Calculated properties

crystal, symmetry, system, method, remark, result
PdAl₂, Fm-3m, +6.75% shear deformation between [110] and [001], rSCAN, -, D(E) averaged from about 0.2 eV below to about 0.2 eV above E_F 0.367 states/eV per atom; average electron speed at the Fermi level 10.80 10⁵ m/s; strain energy per atom 9.546 meV/atom; shear component of the stress tensor 2.782 GPa
Ta₃Cr₂, I4/mmm, in the unit cell of Ta₃Mo₂, HSE06, -, D(E) averaged from about 0.2 eV below to about 0.2 eV above E_F 0.953 states/eV per atom
LaPdZn₂, R3m, -, HSE06, -, D(E) averaged from about 0.2 eV below to about 0.2 eV above E_F 0.581 states/eV per atom; average electron speed at the Fermi level 4.842 10⁵ m/s
PdCu₄, I4/m, +0.75% [001] uniaxial strain, r²SCAN, -, "D(E) averaged from about 0.2 eV below to about 0.2 eV above E_F 0.305 states/eV per atom; strain energy per atom 0.170 meV/atom; σ (uniaxial, tension positive) 0.588 GPa"
Ba3CoN2O, P4/mmm, -, HLE17, -, D(E) averaged from about 0.2 eV below to about 0.2 eV above E_F 0.046 states/eV per atom; DOS spin polarization near E_F -88.79 %; largest single-site spin moment (m_max) 2.120 μB
rock-salt VC, Fm-3m, +2.25% shear strain between [110] and [001], GGA-PBEsol, -, D(E) averaged from about 0.2 eV below to about 0.2 eV above E_F 0.543 states/eV per atom; average electron speed at the Fermi level 4.802 10⁵ m/s; strain energy per atom 2.653 meV/atom; shear component of the stress tensor 4.407 GPa
CoPb2, I4/mcm, -, optB88-vdW, -, D(E) averaged from about 0.2 eV below to about 0.2 eV above E_F 0.862 states/eV per atom
Ga3Al2N4Sb, R3m, -, r²SCAN, doubtful, D(E) averaged from about 0.2 eV below to about 0.2 eV above E_F 0.128 states/eV per atom